Simulation summary

Crystal & System & Functional & Shortest Sn–O bond distance to the ligand's carboxyl O [angstrom] & Longest Sn–O coordination bond length to a carboxyl donor atom [angstrom] & Shortest tin–water bond length [angstrom] & Longest Sn–water bond distance [angstrom] \\
\hline
[Sn(C$_{2}$HO$_{4}$)(H$_{2}$O)$_{3}$]+ in water & roughly square pyramidal, singlet, ligand bound by 2 carboxyl O, protonated at carboxyl O; ligand, in any protonation state: oxalate & B3LYP-D4/C-PCM with no outer waters & 2.340 & 2.398 & 2.475 & 2.509 \\